{"formula": "Hf-Ti-Ir-Zn compound HfTiIr₄Zn₂", "sg": "P4/mmm, tetragonal", "case": "neutral missing Zn atom (VZn) (site 1 of 2), 32 atoms/cell", "xc": "r²SCAN+SOC", "mean density of states in a window of roughly ±0.4 eV centred on EF [states/eV per atom]": 0.238}
{"formula": "Ca2SnBiO6", "sg": "R3", "case": "neutral Sn-on-Ca antisite (site 1 of 2), 30-atom cell, from the pure elements", "xc": "PBEsol", "ΔEf [eV]": 1.42}
{"formula": "Ni₂Si (nickel silicide)", "sg": "Pmmn, orthorhombic", "case": "(010) surface plane, 7.5 Å thick", "xc": "HSE06", "mean density of states in a window of roughly ±0.2 eV centred on EF [states/eV per atom]": 0.322}
{"formula": "Mo₄C₃Si", "sg": "Pmm2, orthorhombic", "case": "In incorporated on the Si sublattice (InSi), substitution level 1/4", "xc": "MS-PBEl", "remark": "doubtful: it includes the strain energy of another functional's geometry", "substitution energy [eV]": 4.30}
{"formula": "InGaAlAs₃ (indium gallium aluminum arsenide)", "sg": "C2, monoclinic", "xc": "r²SCAN", "a [Å]": 5.806, "length of lattice vector b [Å]": 17.42, "c-axis length [Å]": 5.829}
{"formula": "Al-Ni-Pt compound Al₉NiPt₅", "sg": "R3, rhombohedral", "xc": "HSE12", "volume [Å^3/atom]": 15.5}
{"formula": "(112̄0) IrBaSbO₆ surface", "sg": "P312, trigonal", "case": "10.6 Å thick", "xc": "HISS", "calculated electronic band gap [eV]": 2.34}
{"formula": "Pt-Cu-In compound Pt₂CuIn", "sg": "I4/mmm, tetragonal", "case": "(100) surface plane, 8.1 Å thick", "xc": "HSE06", "remark": "doubtful: the k-mesh, or the interpolation on it, may be too coarse", "work function [eV]": 4.67}
{"formula": "PbSnO3", "sg": "R-3", "case": "(11-20) surface, 5.5 Å film", "xc": "r²SCAN", "mean nearest-neighbor separation [Å]": 2.083, "z_max − z_min of the slab's atomic positions [Å]": 4.564, "shortest nearest-neighbor distance [Å]": 2.002}
{"formula": "Ba4PI5", "sg": "C2/m", "case": "(100) surface, 10.1 Å film", "xc": "LDA", "ionization potential [eV]": 4.92}
{"formula": "Ag4Al5", "sg": "P-1", "case": "(001) surface, 13.5 Å film", "xc": "r²SCAN", "mean nearest-neighbor separation [Å]": 2.770, "z_max − z_min of the slab's atomic positions [Å]": 11.48, "shortest nearest-neighbor distance [Å]": 2.759}
{"formula": "CeGa2", "sg": "P6/mmm", "case": "(11-20) surface, 4.2 Å film", "xc": "BLYP+SOC", "mean density of states in a window of roughly ±0.2 eV centred on EF [states/eV per atom]": 2.588, "largest atomic spin magnetic moment [μ_B]": 1.007, "maximum absolute local orbital moment [μ_B]": 0.498}